Task: estimate the r2SCAN result for Co$_3$PdNi$_2$ in No. 10.
Answer: magnetic moment 1.26 μB/atom